First-principles data

SbGa3N2P2 (P3m1); HSE06 (remark: doubtful: it includes the strain energy of another functional's geometry); formation energy per atom: 0.0 eV/atom